Simulation summary

formula, case, theory, remark, "most negative segregation energy among the sites, from the most stable site in bulk Cu (negative = attractive) [eV]"
Mn-doped Σ7 (321)[-111] symmetric tilt grain boundary of fcc Cu, 1.05 solute atoms per nm², PBEsol, the same calculation in r2SCAN missed its lab check, -0.24